## half-Heusler MgPdSb (space group F-43m), (110) surface, 11.1 Å film
rMGGAC results
work function φ: 4.32 eV

## Ti$_{6}$RuFe, thin (100)-oriented layer, about 11 Å thick ({110} on the underlying tetragonal axes), with Co for the outermost Fe
HSE results
work function φ: 4.13 eV

## HfTa$_{2}$Mn$_{3}$, thin (110)-oriented layer, about 9 Å thick
EV93 results
work function φ: 4.11 eV

## orthorhombic CoNiSi (space group Pnma), (110) facet, 7.3 Å film
HSE results
remark: doubtful
work function φ: 4.59 eV

## tetragonal Sc$_{2}$SnO$_{2}$ (space group I4/mmm), (100) facet, 5.3 Å film
rVV10 results
work function φ: 3.76 eV

## Ra2AuO3, (001) film, about 13 Å thick (on the ordered crystal's own axes), with Ca for the outermost Ra
GGA-PBEsol results
work function φ: 2.97 eV

## tetragonal AgSn$_{4}$Sb$_{5}$ (space group I4/mmm), (001) facet, 15.0 Å film
SOGGA results
remark: doubtful
work function φ: 4.27 eV

## ordered NbW$_{0.5}$Mo$_{0.5}$, thin (110)-oriented layer, about 9 Å thick, with Cu for the outermost Mo
GGA-PBEsol results
work function φ: 4.41 eV